First-principles data

Compound; System; Theory; Remark; Em (10 Å, from lowest-energy site) [eV]
molybdenum interstitial in amorphous SiO2; charge state 0, averaged over cells; DD-PBE0 on r²SCAN geometries; "not checked against measurements; a learned potential made the glass; an electronic state is unsure"; 2.38
potassium interstitial in amorphous Zn2SiO4; charge state +1, averaged over cells; PBEsol on r²SCAN geometries; "not checked against measurements; a learned potential made the glass; a lower path may be missing"; 2.40
potassium interstitial in amorphous La2Si2O7; charge state +1, averaged over cells; HSE06 on r²SCAN geometries; "not checked against measurements; a learned potential made the glass"; 1.98
an extra Ag atom in amorphous Na2Si2O5; charge +1, mean over cells; r²SCAN+rVV10 on r²SCAN geometries; "not checked against measurements; a learned potential made the glass"; 1.11
nickel interstitial in amorphous Al2O3; charge state +1, averaged over cells; HSE06 on r²SCAN geometries; "not checked against measurements; a learned potential made the glass; a lower path may be missing"; 2.27
an extra Li atom in amorphous Si2N2O; charge 0, mean over cells; PBEsol on r²SCAN geometries; "not checked against measurements; a learned potential made the glass; charge or spin leaves the guest in some cells; an electronic state is unsure; the guest binds to a flaw of the glass in some cells"; 1.32
an extra Mo atom in organosilicate glass (SiCOH) with one methyl group to three Si; charge 0, mean over cells; DD-PBE0 on r²SCAN geometries; "not checked against measurements; the glass is a bond-switching model; a saddle is unconfirmed; a lower path may be missing"; 2.43
ruthenium interstitial in amorphous Ta3N5; charge state +2, averaged over cells; PBEsol on r²SCAN geometries; "not checked against measurements; a learned potential made the glass"; 2.79